With r2SCAN, we obtain for Al₂ZrHf₃ [P3̄m1] a mass density of 9.451 g cm⁻³, a mean nearest-neighbour (NN) spacing of 2.845 angstrom, a lattice parameter a of 4.837 angstrom, a unit-cell parameter c of 5.903 angstrom and an avg. NN distance at the Zr site (14 neighbors) of 3.132 angstrom.

Calculations on NiVAs [P6̄2m] with MACE-MPA-0 (machine-learned potential) yield an elastic constant C44 of 86.60 GPa, a Poisson's ratio (Hill) of 0.299, a longitudinal acoustic velocity (polycrystalline average) of 5.877 km/s, a v_t (polycrystal) of 3.146 km/s and an elastic Debye temperature θ_D of 444.1 K.

With MACE-MPA-0 (machine-learned potential), we obtain for Pt3Si2 [R-3m] (on the lattice of Co3Si2) a frequency of the lowest Γ-point optical mode (negative values denote imaginary frequencies) of -131.1 1/cm.

Calculations on AlScN₂ [P4/nmm] (external pressure of 3 GPa) with HSE06 yield a cell volume per atom of 10 A^3/atom.

Calculations on Pb₂NaKBr₆ [R3] (uniaxially strained by +0.8% along [11̄00]) with r2SCAN yield a mean transverse strain ε_trans of -0.318 %.

With SevenNet-l3i5 (machine-learned potential), we obtain for TiZrCl₅F [I4mm] (remark: not the ground state; doubtful: the cell and its end members may not have kept one structure) a mixing enthalpy with respect to Fm3̄m ZrTiF₆ and Fm3̄m ZrTiCl₆ of 45.18 meV atom⁻¹.

Calculations on PtCaSiN [P4/nmm] with MS-PBEl yield a cell volume per atom of 16 A^3/atom.

Calculations on Ga₂ZnCoLa [I4̄m2] with HSE06 yield a compression modulus of 80 GPa.

Calculations on Ni₃IrZr₂ [R3̄m] with TM (remark: doubtful: it includes the strain energy of another functional's geometry) yield an E_f of -0.5 eV per atom.

With HSE06, we obtain for BiLu₂AsO₈ [C2] ((001) plane strained biaxially by +2.4%, remaining dimensions unchanged) a calculated E_gap of 2.8 eV.

With PBEsol, we obtain for RbInSbH [P3m1] (on the lattice of RbGaSbH) (remark: doubtful) an average ε_∞ of 8.311 and an orientationally averaged refractive index in the long-wavelength limit of 2.883.

Calculations on Cr₇Mo [I4/mmm] (under biaxial strain of +2% in the (001) plane) with MACE-MPA-0 (machine-learned potential) (remark: without LO-TO splitting) yield a highest-frequency Γ mode without LO–TO splitting of 303 1/cm.